crystal, case, theory, remark, result
"V_Si with 2 H atoms added, near the interface of HfO2 on Si(001)", "3.1 Å below the upper HfO2/Si(001) interface (interface 1), in the Si", HSE06, one site in one model; this method missed its lab check, (0/-1) charge transition level above the Si VBM 1.10 eV
single Si vacancy in the near-interface region of Si4O5N2 on (001)-oriented Si, "Si side of interface 1, 3.4 Å in, site bound to 4 Si", HISS, one site in one model; one charge is only metastable; a nearby site is lower; a lower state of another sort isn't counted; the same calculation in HSE06 missed its lab check, (+2/+1) charge transition level above the Si VBM -0.06 eV
V_N–2H complex near the Si3N4/Si(001) interface, "z = 3.7 Å into amorphous Si3N4, with z = 0 at interface 1", HSE06, one site in one model; one charge is only metastable; the defect moves or rebonds away from this site; this method missed its lab check, (0/-1) charge transition level above the Si VBM -0.12 eV
near-interface O interstitial in SiO2/Si(110), "a-SiO2, 5.7 Å from interface 2, neighbours 1 H + 1 O at q = 0, 1 H + 1 Si at q = -2", TASK, one site in one model; the defect moves or rebonds away from this site; not converged with the cell's size; the same calculation in HSE06 missed its lab check, (0/-2) charge transition level above the Si VBM 0.08 eV
interstitial H near the interface of HfO2/SiO2 on Si(110), "Δz = 0.6 Å into Si from interface 1 (top (110) face, Si against SiO2), 1 Si bonded in the +1 state, 1 Si in the -1 state", r²SCAN, one site in one model; one charge is only metastable; the same calculation in HSE06 missed its lab check, (+1/0) charge transition level above the Si VBM 0.95 eV
near-interfacial oxygen vacancy in the Si2N2O/Si(001) system, "z = 1.8 Å into a-Si2N2O (z = 0 at interface 2), bonding neighbors: 2 Si", HISS, one site in one model; one charge is only metastable; the defect moves or rebonds away from this site; its rebonding leaves an atom further out short of a bond; the same calculation in HSE06 missed its lab check, (+2/+1) charge transition level above the Si VBM -0.62 eV
near-interface H interstitial in Al2O3/Si(001), "1.0 Å into the a-Al2O3 layer from interface 2 with the lower (001) face of Si, bonds to 1 O when charged +1, to 1 Si when charged -1", r²SCAN, one site in one model; the glass itself may hold the carrier; its depth differs with its charge; the same calculation in HSE06 missed its lab check, (+1/-1) charge transition level above the Si VBM 0.63 eV
interstitial O near the interface of Hf0.5Zr0.5O2/SiO2 on Si(001), "0.7 Å into the amorphous SiO2 from interface 2, the first interface of SiO2 with Hf0.5Zr0.5O2, bonded to 1 Hf + 2 Zr at charge 0, bonded to 1 Hf + 2 Si at charge -2", HISS, one site in one model; one charge is only metastable; the defect moves or rebonds away from this site; its depth differs with its charge; the same calculation in HSE06 missed its lab check, (0/-2) charge transition level above the Si VBM -1.13 eV
interstitial H near the interface of ZrO2/SiO2 on Si(001), "0.7 Å into a-SiO2 from interface 2 (first SiO2-ZrO2 interface), bonded to 1 O for q = +1, to 1 Zr for q = -1", HISS, one site in one model; its depth differs with its charge; the same calculation in HSE06 missed its lab check, (+1/-1) charge transition level above the Si VBM 0.79 eV